Computed values

- Ta2Mo2CN in P2/m, monoclinic: PET-MAD-S 1.6 (machine-learned potential) V/N 12.9 A^3/atom
- Ge3Sn in P3m1, trigonal: DFT-PBEsol V/N 25.7 A^3/atom